AgAuNiSn (P3m1) / rev-vdW-DF2 / density of states within about 0.2 eV of the Fermi level: 0.411 states/eV per atom / mean Fermi velocity: 5.890 10⁵ m/s
WPd4 (I4/m) / LDA (remark: doubtful: the average over energy may be far from the value at the Fermi level itself, and can even change the other way) / density of states within about 0.2 eV of the Fermi level: 0.762 states/eV per atom
TcCuF6 (R-3) / PBEsol (remark: doubtful: the average over energy may be far from the value at the Fermi level itself, and can even change the other way) / density of states within about 0.2 eV of the Fermi level: 1.519 states/eV per atom
MnNi7 (Fm-3m), P = 4 GPa / HSEsol / density of states within about 0.2 eV of the Fermi level: 0.415 states/eV per atom / spin polarisation near the Fermi level: -45.68 % / largest spin moment on one atom: 3.821 μB
Ta4SnC2Se (P-6m2) / rMS-RPBEl / density of states within about 0.2 eV of the Fermi level: 0.358 states/eV per atom
Nb2Si2CGe3 (Cmm2) / HSE06 / density of states within about 0.2 eV of the Fermi level: 0.318 states/eV per atom
Ta2TiMoSi4 (Pmm2), uniaxial strain ε = +0.5% along [010] / HSE06 / density of states within about 0.2 eV of the Fermi level: 0.298 states/eV per atom / energy relative to the unstrained cell: 0.316 meV/atom / uniaxial stress, positive in tension: 1.281 GPa
Nb2Ru (P-3m1) / SCAN+rVV10 / density of states within about 0.2 eV of the Fermi level: 0.401 states/eV per atom
Hf2Co6C (Fm-3m), ferromagnetic / HSE06 / density of states within about 0.2 eV of the Fermi level: 0.204 states/eV per atom / spin polarisation near the Fermi level: 59.84 % / largest spin moment on one atom: 0.600 μB
Ti3Te4 (C2/m) / r2SCAN / density of states within about 0.2 eV of the Fermi level: 0.844 states/eV per atom
Ca3Ag2Al (P4/mmm) / rMS-RPBEl / density of states within about 0.2 eV of the Fermi level: 0.640 states/eV per atom
1T-SiTe2 (P-3m1) / HISS (remark: doubtful: the k-mesh, or the interpolation on it, may be too coarse) / density of states within about 0.2 eV of the Fermi level: 0.269 states/eV per atom / mean Fermi velocity: 5.494 10⁵ m/s
Pt4CoAl5 (P4/mmm), +1.5% shear strain between [001] and [100] / PBEsol / density of states within about 0.2 eV of the Fermi level: 0.381 states/eV per atom / spin polarisation near the Fermi level: 1.79 % / largest spin moment on one atom: 0.688 μB / energy relative to the unstrained cell: 0.934 meV/atom / shear stress: 1.446 GPa
ordered Ta0.625Nb0.375 (P4/mmm), under biaxial strain of -0.75% in the (001) plane / SOGGA / density of states within about 0.2 eV of the Fermi level: 1.392 states/eV per atom / mean in-plane stress, positive in tension: -1.880 GPa
YAgCuZn (F-43m) / PBEsol / density of states within about 0.2 eV of the Fermi level: 0.720 states/eV per atom / mean Fermi velocity: 4.807 10⁵ m/s
Mo3Ge (Pm-3m) / LDA / density of states within about 0.2 eV of the Fermi level: 0.932 states/eV per atom / mean Fermi velocity: 4.012 10⁵ m/s